DFT results

KMnO4 (potassium permanganate), thin film exposing the (001) face, approximately 11 Å thick, with S on the outermost O sites
functional: r2SCAN
IP: 6.53 eV

Sc2Te3 (scandium(III) telluride) (C2/c), (010) surface, 18.3 Å thin film
functional: PBEsol
IP: 4.73 eV

TaVO5 (P4/n), (100) surface, 3.4 Å thin film
functional: PBEsol
remark: doubtful: the cell's symmetry or starting geometry may have kept it from a lower structure
IP: 6.56 eV

Ca2GeS4 (Fddd), (001) surface, 3.8 Å film
functional: r²SCAN+D3(BJ)
IP: 6.20 eV

AgZnVO4 (I-4), (100) surface, 12.6 Å thin film
functional: PBEsol
IP: 6.90 eV

AgGaOS (P2_1/c), (110) surface, 9.2 Å thin film
functional: PBEsol
IP: 5.95 eV

In3Al2P2As3 (Imm2), (100) surface, 8.2 Å thin film
functional: HISS
IP: 5.84 eV

Ga2Al3As2Sb3 (R3m), (11-20) surface, 8.4 Å thin film
functional: TPSS
IP: 4.92 eV